Calculated properties

Calculations on sample 5 of the contact of amorphous Ti0.50Si0.50 on silicon with Si replaced by B at plane 4, site 1 (4 Si neighbours) with r2SCAN (our DFT code, on VASP's structure) yield a segregation energy from the bulk of -0.9 eV and a shift of the electron barrier of 0.567 eV.